DFT results

compound, space group, method, remark, "E_mix (ref. Cs₃KS₂ and Cs₃NaS₂, both P4̄m2) [meV/atom]"
tetragonal ordered Cs₁.₅K₀.₂₅Na₀.₂₅S, "I4̄2m, no. 121", HSE06, doubtful: the cell and its end members may not have kept one structure, -1.63